First-principles data

(101)-oriented α-cristobalite SiO$_{2}$ with a single-silanol surface concentration of 4.9 × 10¹⁴ cm⁻², C atom (in C4H12NO3Si; bonded to 3 H and N) of the adsorbed product of the step O-SiMe2(NMe2)* + O3 → O-SiMe2(NMeCH2-OOOH)* (earlier: SiMe2(NMe2)2 binds at O-H and loses NMe2 as HNMe2), adsorption density 0.61 nm⁻²; PBEsol ΔSCF on r²SCAN+rVV10 geometries (remark: not checked against measurements; the product may have lower forms); C 1s binding energy shift relative to C bonded to 3 H and one N in gas-phase SiMe2(NMe2)2: 0.48 eV
Ru(0001) with a quarter monolayer of atomic oxygen adsorbed at hcp hollows in a (2×2) arrangement, C atom (bonded to 3 F and C; one of 2 alike) of intact adsorbed hexafluoroacetylacetone (enol), adsorption density 0.99 nm⁻²; PBEsol ΔSCF on r²SCAN+rVV10 geometries (remark: not checked against measurements); core-level C 1s binding-energy shift (relative to C bonded to 3 F and C in gaseous Hhfac, 1.32, 1.34, 1.35 and 1.54 Å from its heavy neighbours, after adding the adsorbate-free surface's work function): -2.19 eV
hydroxylated ($\bar{1}$11) face of monoclinic-phase HfO$_{2}$ bearing 2.3 terminal and 2.3 bridging OH groups per square nanometer, C atom (in C2F3O2; bonded to 3 F and C) of the adsorbed product of the step OH* + CF3COOH → O2CCF3* + H2O, adsorption density 0.76 nm⁻²; PBEsol ΔSCF on r²SCAN+rVV10 geometries (remark: not checked against measurements; the product may have lower forms); ΔBE(C 1s) vs. C bonded to 3 F and C in CF$_{3}$COOH(g): -1.55 eV
bare Si(100), with buckled dimers (p(2×2)), C atom (bonded to 3 H and N; one of 4 alike) of intact adsorbed SiH2(NMe2)2, coverage 0.85 per nm²; PBEsol ΔSCF on r²SCAN+rVV10 geometries (remark: not checked against measurements; partly dissociated, with a bond stretched by over 18%); core-level C 1s binding-energy shift (relative to C bonded to 3 H and N in gaseous SiH2(NMe2)2): -0.22 eV